DFT results

Al(C2H5)Cl adsorbed on the ZrAl3(110) surface, D0₂₃ structure, Al-terminated by rev-vdW-DF2 => Al–Cl bond distance in the adsorbate 2.40 Å